hybrid DFT (HSE06) run on FeNi2Rh in I4/mmm, (100) face, 5.3 Å thick film finished: WF = 4.44 eV
r²SCAN+SOC run on IrTi3 in Fm-3m, (110) face, 11.0 Å thick film finished: WF = 4.31 eV
SCAN+rVV10 run on IrPtSn4 in P4/mmm, (101) face, 11.1 Å thick film finished: WF = 4.46 eV
DFT-PBEsol run on AgAlZr in Cmcm, (100) face, 9.3 Å thick film finished: WF = 3.66 eV
DFT (r2SCAN) run on SnTe5, thin (100)-oriented layer, thickness of about 11 Å, with substitution of the outermost Te by S finished: WF = 6.03 eV
DFT (r2SCAN) run on NiPt2W in I4/mmm, (100) face, 7.6 Å thick film finished: WF = 5.44 eV
r²SCAN+SOC run on ZrWMoN2 in Cc, (010) surface, 7.8 Å film finished: WF = 3.30 eV
r²SCAN+SOC run on AuRh2Zr2 in P4/mbm, (100) face, 3.7 Å thick film finished: WF = 4.01 eV
DFT (r2SCAN) run on Ag3Au4La2 in Fmmm, (001) face, 14.5 Å thick film finished: WF = 3.75 eV
DFT-PBEsol run on Mn2Rh3Si in Cmmm, (010) face, 6.3 Å thick film finished: WF = 4.80 eV
HISS+SOC run on HfRhRuZr in F-43m, (110) face, 4.6 Å thick film finished: WF = 3.99 eV
DFT (r2SCAN) run on BaGa2Ni in R-3m, (10-10) face, 6.0 Å thick film finished: WF = 3.16 eV
r²SCAN+SOC run on Si6TaVW in Fmm2, (110) face, 7.9 Å thick film finished: WF = 4.81 eV
hybrid DFT (HSE06) run on Au5Ag2Cu in I4/mmm, (100) surface, 8.0 Å film (remark: doubtful) finished: WF = 4.52 eV
WC run on La3AuGa2 in P4/mmm, (110) surface, 10.6 Å film finished: WF = 2.25 eV
DFT-PBEsol run on MoCoNi in P3m1, (11-20) surface, 3.9 Å film finished: WF = 4.42 eV
DFT-PBEsol run on CuPdSn2 in P-3m1, (11-20) face, 6.1 Å thick film finished: WF = 4.27 eV
DFT-PBEsol run on Mn3Fe2Co in Cmm2, (010) surface, 3.9 Å film (remark: doubtful) finished: WF = 4.99 eV
hybrid DFT (HSE06) run on CaGe2Rh2 in I4/mmm, (100) face, 8.2 Å thick film finished: WF = 4.14 eV
BLYP run on Ru2Al3 in I4/mmm, (101) surface, 9.0 Å film finished: WF = 3.39 eV
hybrid DFT (HSE06) run on LuPtAl in Pnma, (001) surface, 11.5 Å film finished: WF = 3.41 eV
DFT-PBEsol run on AsBaSc in P4/nmm, (101) face, 4.0 Å thick film finished: WF = 3.09 eV
DFT-PBEsol run on MoTaW2 in Fm-3m, (110) face, 4.5 Å thick film finished: WF = 4.60 eV
DFT (r2SCAN) run on TiCoP in Pnma, (010) surface, 5.3 Å film finished: WF = 4.34 eV
DFT-PBEsol run on Heusler NbCo2Al in Fm-3m, (110) surface, 6.3 Å film finished: WF = 4.47 eV
MS-PBEl run on C2NTaZr2 in P3m1, (11-20) face, 4.8 Å thick film finished: WF = 3.25 eV
rev-vdW-DF2 run on AuPSr in I41md, (100) face, 6.4 Å thick film (remark: doubtful) finished: WF = 3.62 eV
DFT (r2SCAN) run on InIr2Zr in I4/mmm, (100) face, 6.4 Å thick film finished: WF = 4.23 eV
DFT-PBEsol run on B20 PtAl in P213, (001) surface, 7.3 Å film finished: WF = 4.61 eV
DFT-PBEsol run on AgRh2Sn2, thin (100)-oriented layer, thickness: approx. 11 Å, indexing: ordered cell, substitution: Ir for outermost Rh finished: WF = 4.76 eV
DFT-PBEsol run on CuHfInPd in F-43m, (110) face, 11.3 Å thick film finished: WF = 4.34 eV
DFT (r2SCAN) run on Ag3Te2 in P-421m, (001) surface, 10.2 Å film finished: WF = 5.24 eV